Simulation summary

LaF3(0001), ligand transfer F* + BCl3 → Cl* + BFCl2, which hands Cl to a top La atom (originally bonded to 9 F; already with 1 Cl in place of as many F), 1.33 nm² cell; rev-vdW-DF2//r2SCAN+rVV10 (remark: not checked against measurements); adsorption energy before reaction (negative if bound) -1.03 eV
diffusion of the Ni self-interstitial along the coincidence interface of NiAl(110) with Ta-terminated WC-type TaN(0001), matched at 13:20 surface cells, rotated by 16.1°, TaN strained by 1.5% and -0.6%; PBEsol (remark: the same calculation in r2SCAN missed its lab check; an idealized interface); segregation energy of the defect from the NiAl lattice interior (negative = trapped at the boundary) -2.72 eV